First-principles data

With r²SCAN+rVV10, we obtain for Ba<sub>4</sub>SnSb<sub>4</sub> in P4<sub>2</sub>/nmc, tetragonal a magnetic moment per atom of 0.0 Bohr magnetons per atom.
With DFT-r2SCAN, we obtain for Ti<sub>2</sub>Si in I4/mcm, tetragonal a rigidity modulus of 109 GPa and a modulus of elasticity of 264 GPa.
With DFT-r2SCAN, we obtain for K<sub>2</sub>Ag<sub>4</sub>In<sub>3</sub> in C2/m, monoclinic a density of 5.37 g/cm³, a decomposition energy (negative if stable) of 123 meV per atom, a cohesive energy per atom of 2.29 eV/atom and a total density of states (TDOS) at E<sub>F</sub> of 0.38 per eV per atom.
Calculations on LaAgAl2 in Cmcm with DFT-r2SCAN yield a rigidity modulus of 37 GPa and a modulus of elasticity of 96 GPa.